DFT-PBEsol predicts that interstitial C impurity at the asymmetric Σ75 grain boundary (3 -4 0)/(2 -11 10) of bcc Mo, misorientation angle 52.2° (stability rank 3 (of 140 sites, from the most stable down) by ML interatomic potential, 0.67 solute atoms per nm² of area) (remark: not checked against measurements) has an E$_{seg}$ relative to the most stable site in bulk Mo (negative if bound) of -2.18 eV.